Simulation summary

| Formula | Space group | Theory | Result |
|---|---|---|---|
| BaCoGa2Mg | P4/mmm | DFT (r2SCAN) | first-neighbor distance r(Co–Ga) 2.35 Å; first-neighbor distance r(Mg–Co) 2.46 Å; first-neighbor distance r(Ba–Mg) 3.32 Å |
| Sr3Fe2O4Cl2 | I4/mmm | r2SCAN+U | electric field gradient Vzz at Fe 1.15 ×10²¹ V/m²; quadrupole asymmetry parameter for iron 0.00; electric field gradient Vzz at O -4.34 ×10²¹ V/m²; quadrupole asymmetry parameter for oxygen 0.88; unsigned quadrupole coupling constant (QCC) of O 2.69 MHz; highest zero-field quadrupole resonance frequency of the O nuclei 0.725 MHz |